{"compound": "orthorhombic BiAlO3", "space_group": "Pcca, no. 54", "system": "at a temperature of 600 K", "method": "r²SCAN", "Λ_median of heat-carrying phonons [nm]": 5.3, "median group velocity v_g of the heat carriers [km/s]": 2.2, "median τ_ph (heat carriers) [ps]": 3.5}